Calculated properties

Compound  Space group  System  Functional  Remark  DOS near EF (about ±0.2 eV) [states/eV per atom]
(110) half-Heusler CuMgSn surface  -  11.0 Å thick layer  DFT-LDA  doubtful  0.326
CoMo2S4  C2/m, no. 12  -  r2SCAN meta-GGA  -  0.395
AgCuAl3  P3m1  (11-20) surface, 4.2 Å film  DFT (PBEsol)  -  0.338
(001) B19 PtTi surface  -  19.3 Å thick layer  DFT (PBE)  -  0.998